DFT results

| formula | symmetry | system | theory | result |
|---|---|---|---|---|
| BeMg3Te4 | Cm | [010] axis strained by -1.5%, remaining dimensions unchanged | GGA-PBEsol | lowest Γ-point phonon frequency excluding acoustic modes (imaginary reported as negative) 34.94 1/cm; average high-frequency dielectric constant 6.177; static refractive index n(0) averaged over directions 2.485 |
| Li2ZnPbO4 | I-42m | - | SevenNet-0 (machine-learned potential) | lowest Γ-point phonon frequency excluding acoustic modes (imaginary reported as negative) 99.75 1/cm |
| InGa3P2As2 | Pm | - | GGA-PBEsol | lowest Γ-point phonon frequency excluding acoustic modes (imaginary reported as negative) 39.79 1/cm |
| NaGaAs | C2/m | +2.25% shear deformation between [001] and [010] | GGA-PBEsol | lowest Γ-point phonon frequency excluding acoustic modes (imaginary reported as negative) 77.05 1/cm |